Simulation summary

BiW$_{2}$Se$_{3}$SBr$_{2}$Cl(023) surface [C2] by r2SCAN meta-GGA (remark: may be polar) → surface energy σ 0.39 J/m2
Bi$_{4}$O$_{7}$(-112) surface [P-1] by r2SCAN meta-GGA (remark: perhaps lowered by a distortion) → surface energy σ 0.65 J/m2
Zn$_{2}$Br$_{2}$ClF(021) surface [Cmc2$_{1}$] by r2SCAN meta-GGA → surface energy σ 0.10 J/m2
La$_{2}$InGe$_{2}$(310) surface [P4/mbm] by r2SCAN meta-GGA → surface energy σ 0.86 J/m2
CuBe$_{2}$GaTe$_{4}$(110) surface [I-42m] by r2SCAN+rVV10 → surface energy σ 0.53 J/m2
HfTaAuN [P-3m1], (0001) surface by r2SCAN meta-GGA → surface energy σ 1.08 J/m2
Sc$_{7}$Ga(AsO$_{4}$)$_{8}$(11-1) surface [C2/m] by r2SCAN meta-GGA → surface energy σ 0.70 J/m2
Zr$_{19}$N$_{20}$(0001) surface [P-3m1] by r2SCAN meta-GGA → surface energy σ 0.19 J/m2
CaTeF$_{6}$(210) surface [Fm-3m] by r2SCAN meta-GGA → surface energy σ 0.32 J/m2
ZrGa$_{2}$Ge(117) surface [Amm2] by r2SCAN meta-GGA → surface energy σ 1.28 J/m2
W$_{2}$AlB$_{2}$(130) surface [Cmmm] by r2SCAN meta-GGA → surface energy σ 2.40 J/m2
MgZnSnO$_{4}$(001) surface [P4$_{1}$22] by r2SCAN meta-GGA (remark: may be polar) → surface energy σ 1.82 J/m2
Nb$_{2}$Fe$_{2}$CoSi(112) surface [Cmcm] by r2SCAN meta-GGA → surface energy σ 2.75 J/m2
HfCo$_{3}$B$_{2}$(21-30) surface [P6/mmm], non-spin-polarized by r2SCAN meta-GGA → surface energy σ 3.24 J/m2
LaPd$_{2}$Pb(210) surface [Fm-3m] by r2SCAN meta-GGA → surface energy σ 0.83 J/m2
SrSn$_{3}$O$_{4}$(21-30) surface [P-62c] by r2SCAN meta-GGA → surface energy σ 0.46 J/m2